Computed values

Crystal; Space group; Case; Theory; Remark; Result
NiO; -; slab cut parallel to the (001) plane, about 8 Å thick; DFT (PBEsol); not the ground state; "density of states within about 0.2 eV of the Fermi level 0.718 states/eV per atom; spin polarisation near the Fermi level -7.94 %; largest spin moment on one atom 1.371 μB"
Au3Li; Pm-3m; (111) surface plane, 9.2 Å film; DFT (PBE); doubtful; density of states within about 0.2 eV of the Fermi level 0.289 states/eV per atom
IrRhNiAl3; P4mm; (110) surface plane, 4.2 Å film; DFT (PBE); -; density of states within about 0.2 eV of the Fermi level 0.587 states/eV per atom
TaP4; C2/c; (001) surface, 11.1 Å film; DFT (PBE); -; density of states within about 0.2 eV of the Fermi level 0.395 states/eV per atom